DFT results

We ran r²SCAN+rVV10 on MoCl5 adsorbed on α-cristobalite SiO2(101) with 4.9 single silanols per nm² (coverage 0.61 per nm², intact) (remark: this method missed its lab check) and found that its adsorption energy (negative if bound) is -0.98 eV.